InGaZnO4 in a low-density amorphous state at 5.53 g/cm³, O atom (neighbours Zn at 1.91 Å (which has 3 O), Ga at 1.93 Å (4 O), Zn at 2.12 Å (4 O), In at 2.26 Å (5 O); 2.48 Å from the defect) at an O vacancy (charge +2; the missing O was bonded to 2 In and 1 Zn; nearest metals In at 2.2 Å, In at 2.4 Å, Zn at 2.6 Å, Zn at 3.7 Å and Zn at 3.7 Å) by r2SCAN ΔSCF (remark: not checked against measurements; a learned potential made the glass; without the cell's charged background, about 0.2 eV higher per unit of positive charge) => oxygen 1s core-level binding energy minus its mean value in the film without defects 0.68 eV